DFT results

* wurtzite BeO (P63mc), Cr on Be's site, charge -1, 5 unpaired electrons: DFT-r2SCAN Cr displacement from the ideal lattice site 0.09 Å
* 3C-SiC, chromium-on-carbon substitution (CrC), net charge +1 e, 3 unpaired e⁻, Cr relaxed off-site as in an interstitial-vacancy complex: DFT-r2SCAN Cr displacement from the ideal lattice site 1.35 Å
* ZnInGaO4 (R3m), chromium-on-zinc substitution (CrZn), modeled as ordered, net defect charge +2 e, N↑ − N↓ = 2: DFT-r2SCAN Cr displacement from the ideal lattice site 0.12 Å
* wurtzite AlN (P63mc), Cr on Al's site, charge +1, 2 unpaired electrons: DFT-r2SCAN Cr displacement from the ideal lattice site 0.04 Å